We ran r2SCAN meta-GGA on PbSi2C2Sn (space group P3m1) (remark: doubtful: it includes the strain energy of another functional's geometry) and found that its formation energy from the elements is 0.06 eV/atom.

We ran DFT (PBE) on orthorhombic Li₈MnAg₄ (space group Fmm2, No. 42) and found that its lattice parameter a is 13.48 Å, its unit-cell parameter b is 13.54 Å and its c is 9.644 Å.

When YAlO3 (space group I4/mcm) is calculated with PBEsol0, the calculated bandgap is 5.95 eV.

We ran SCAN on a nanosheet of carbon (C) (+4.8% uniaxial strain in its plane, at right angles to a shortest lattice vector, other dimensions held) and found that its strain energy per atom is 62.19 meV atom⁻¹ and its uniaxial stress (tension positive) is 15.64 N/m.

We ran DFT (PBEsol) on half-Heusler TaFeSb and found that its elastic tensor component C44 is 83.42 GPa, its ν_H is 0.284, its v_L (polycrystal) is 5.256 km/s, its transverse elastic wave velocity in the polycrystal is 2.887 km/s and its elastic Debye temperature θ_D is 372.5 K.

When orthorhombic AlB₃N₄ (space group Imm2, No. 44) is calculated with PBE+D3, the calculated smallest valence-to-conduction band gap at the same k-point is 3.038 eV.

When tetragonal NiAg₃ (space group P4/mmm, No. 123) is calculated with WC (remark: doubtful), the DOS near E_F (about ±0.2 eV) is 0.552 states/eV per atom.

When SnMoS4 (space group P-6m2) is calculated with optB88-vdW, the cell volume per atom is 20.8 Å3/atom.

When TiCrCN (space group R3m) is calculated with LAK (remark: not the ground state), the magnetization M is 0.62 μB per atom.

When rhombohedral ordered InP₀.₆₂₅As₀.₂₅Sb₀.₁₂₅ (space group R3m, No. 160) is calculated with PET-OMat-S (machine-learned potential), the Hill-averaged shear modulus G_H is 25.27 GPa, the VRH Young's modulus is 65.06 GPa, the elastic tensor component C11 is 89.86 GPa, the elastic tensor component C12 is 32.86 GPa, the elastic tensor component C13 is 28.60 GPa and the elastic tensor component C33 is 98.94 GPa.

We ran DFT (PBE) on tetragonal PtCo₂Al₆ (space group P4/mmm, No. 123) (at 4 GPa) and found that its lattice parameter a is 4.147 Å, its c is 8.078 Å, its density ρ is 5.676 g/cm3, its mean distance to the closest neighbouring atom is 2.451 Å, its minimum first-shell distance around Al is 2.439 Å and its first-shell Al bond distance (max.) is 2.932 Å.

We ran r2SCAN meta-GGA on trigonal ordered In₁.₅Al₁.₅N₂As (space group P3m1, No. 156) (+1.5% biaxial strain in the (0001) plane) and found that its DOS near E_F (about ±0.4 eV) is 0.048 states/eV per atom, its strain energy per atom is 4.600 meV atom⁻¹ and its mean in-plane stress σ_∥ (positive = tensile) is 2.939 GPa.